First-principles data

r2SCAN meta-GGA predicts that Ba₃Ru₂Sn₇ in #65 has a states at the Fermi level per eV per atom of its element (Ba 5d) of 0.48, a states at the Fermi level per eV per atom of its element (Ru 4d) of 0.86, a states at the Fermi level per eV per atom of its element (Sn 5s) of 0.046 and a states at the Fermi level per eV per atom of its element (Sn 5p) of 0.45. r2SCAN+U gives SrFe₂(SeO₃)₄ in #10 an electrons per atom (filled shells, Fe 3d) of 5.6, a band centre from the valence band top (filled shells, Fe 3d) of -5.71 eV, an electrons per atom (filled shells, Se 4p) of 2.1, a band centre from the valence band top (filled shells, Se 4p) of -4.68 eV, an electrons per atom (filled shells, O 2p) of 5.0 and a band centre from the valence band top (filled shells, O 2p) of -2.63 eV.